When BeCd$_{3}$Se$_{4}$ in I$\bar{4}$2m is calculated with r2SCAN, the formation energy is -0.78 eV/atom.
When AlCuIr$_{2}$ in P4mm is calculated with TM, the formation energy is -0.18 eV/atom.